Simulation summary

crystal, space group, theory, result
Ti3MoGa2, "Cmmm, orthorhombic", PET-OMAD-S (machine-learned potential), Hill shear modulus 57.93 GPa; modulus of elasticity (Hill average) 152.6 GPa; Poisson's ratio (Hill) 0.317; longitudinal wave speed cL in a polycrystal 5.605 km/s; shear sound speed (polycrystalline) 2.901 km/s; θD from the mean sound velocity 390.0 K
Ti6RuCu5, "Cmm2, orthorhombic", PET-MAD-S 1.6 (machine-learned potential), Hill shear modulus 54.53 GPa; modulus of elasticity (Hill average) 143.2 GPa; Poisson's ratio (Hill) 0.313; longitudinal wave speed cL in a polycrystal 5.410 km/s; shear sound speed (polycrystalline) 2.822 km/s; θD from the mean sound velocity 387.6 K
TiRu4Si3, "Pmmm, orthorhombic", DFT (r2SCAN), Hill shear modulus 116.5 GPa; modulus of elasticity (Hill average) 305.3 GPa; Poisson's ratio (Hill) 0.310; longitudinal wave speed cL in a polycrystal 6.987 km/s; shear sound speed (polycrystalline) 3.668 km/s; θD from the mean sound velocity 521.4 K
DyCuSb2, "P4/nmm, tetragonal", SevenNet-l3i5 (machine-learned potential), Hill shear modulus 23.73 GPa; modulus of elasticity (Hill average) 64.12 GPa; C11 110.5 GPa; C12 59.30 GPa; C13 56.86 GPa; C33 85.01 GPa